Calculated properties

## MgRh$_5$ intermetallic (R32, #155), 12 GPa
PET-OMAD-S (machine-learned potential) results
volume per atom: 13.1 Å³/atom

## Au1 F6 N1 O2 (P2/m, #10), 1.5 GPa
r²SCAN+D3(BJ) results
volume per atom: 12.1 Å³/atom

## Ru$_2$Cu$_3$ intermetallic (I4/mmm, #139)
r²SCAN+D3(BJ) results
volume per atom: 12.2 Å³/atom

## Zr$_2$Al intermetallic (Amm2, #38)
PET-OMat-S (machine-learned potential) results
volume per atom: 21.1 Å³/atom